{"compound": "wurtzite-structure AlN containing 4.17 at.% gallium and 4.17 at.% lanthanum relative to total cations", "system": "unstressed single-domain crystal, disorder represented by a single Al44Ga2La2N48 quasirandom cell", "method": "DFT-HSE06", "remark": "the same calculation in r2SCAN+rVV10 missed its lab check", "d33 piezoelectric coefficient [pm/V]": 5.6, "d31 piezoelectric coefficient [pm/V]": -2.4, "d15 piezoelectric coefficient [pm/V]": -3.9, "effective d33,f of a film clamped by its substrate, along c [pm/V]": 4.16}
{"compound": "polar orthorhombic (Pca21) ZrO2 with Lu on 3.12% of the cation sites and Ta on 3.12% of the cation sites", "system": "stress-free, one quasi-random Zr30LuTaO64 cell, single domain, axis 1 the long one and 3 along the polarization as counted from fluorite", "method": "r2SCAN+rVV10", "remark": "not checked against measurements", "d33 piezoelectric coefficient [pm/V]": -2.6, "d31 piezoelectric coefficient [pm/V]": -2.8, "d32 piezoelectric coefficient [pm/V]": -3.0, "d15 piezoelectric coefficient [pm/V]": -2.9, "d24 piezoelectric coefficient [pm/V]": 8.4, "effective d33,f of a film clamped by its substrate, along c [pm/V]": -4.45}
{"compound": "polar orthorhombic (Pca21) HfO2 with Y on 6.25% of the cation sites and compensating vacancies on 1.56% of the O sites", "system": "stress-free, one quasi-random Hf30Y2O63 cell, single domain, axis 1 the long one and 3 along the polarization as counted from fluorite", "method": "r2SCAN+rVV10", "remark": "not checked against measurements", "d33 piezoelectric coefficient [pm/V]": -2.2, "d31 piezoelectric coefficient [pm/V]": -2.0, "d32 piezoelectric coefficient [pm/V]": -2.0, "d15 piezoelectric coefficient [pm/V]": -2.2, "d24 piezoelectric coefficient [pm/V]": 6.6, "effective d33,f of a film clamped by its substrate, along c [pm/V]": -3.44}
{"compound": "wurtzite AlN with Ti on 2.08% of the cation sites and C on 2.08% of the anion sites", "system": "unstressed single-domain crystal, disorder represented by a single Al47TiCN47 quasirandom cell", "method": "DFT-HSE06", "remark": "the same calculation in r2SCAN+rVV10 missed its lab check", "d33 piezoelectric coefficient [pm/V]": 5.5, "d31 piezoelectric coefficient [pm/V]": -2.2, "d15 piezoelectric coefficient [pm/V]": -2.5, "effective d33,f of a film clamped by its substrate, along c [pm/V]": 4.20}
{"compound": "wurtzite ZnO with Se on 8.33% of the anion sites", "system": "stress-free, Zn48O44Se4 cell, single domain", "method": "DFT-HSE06", "remark": "the same calculation in r2SCAN+rVV10 missed its lab check", "d33 piezoelectric coefficient [pm/V]": 9.4, "d31 piezoelectric coefficient [pm/V]": -4.6, "d15 piezoelectric coefficient [pm/V]": -10.0, "effective d33,f of a film clamped by its substrate, along c [pm/V]": 5.26}
{"compound": "polar orthorhombic (Pca21) Hf0.5Zr0.5O2 with Ni on 6.25% of the cation sites and compensating vacancies on 3.12% of the O sites", "system": "fully relaxed, one Hf15Zr15Ni2O62 special quasirandom structure (SQS), single-domain, x_1 along the long axis and x_3 along P, with P referenced to fluorite", "method": "DFT-PBEsol", "remark": "not checked against measurements", "d33 piezoelectric coefficient [pm/V]": -1.1, "d31 piezoelectric coefficient [pm/V]": -1.0, "d32 piezoelectric coefficient [pm/V]": -2.4, "d15 piezoelectric coefficient [pm/V]": -0.8, "d24 piezoelectric coefficient [pm/V]": 9.7, "effective d33,f of a film clamped by its substrate, along c [pm/V]": -2.29}
{"compound": "wurtzite GaN with Dy on 16.7% of the cation sites", "system": "stress-free, one quasi-random Ga40Dy8N48 cell, single domain", "method": "DFT-HSE06", "remark": "the same calculation in r2SCAN+rVV10 missed its lab check", "d33 piezoelectric coefficient [pm/V]": 6.7, "d31 piezoelectric coefficient [pm/V]": -3.0, "d15 piezoelectric coefficient [pm/V]": -3.9, "effective d33,f of a film clamped by its substrate, along c [pm/V]": 4.31}
{"compound": "w-AlN with 12.5% Ge and 4.17% compensating vacancies on the cation sublattice", "system": "unstressed single-domain crystal, disorder represented by a single Al40Ge6N48 quasirandom cell", "method": "DFT-HSE06", "remark": "the same calculation in r2SCAN+rVV10 missed its lab check", "d33 piezoelectric coefficient [pm/V]": 5.4, "d31 piezoelectric coefficient [pm/V]": -2.2, "d15 piezoelectric coefficient [pm/V]": -2.9, "effective d33,f of a film clamped by its substrate, along c [pm/V]": 4.21}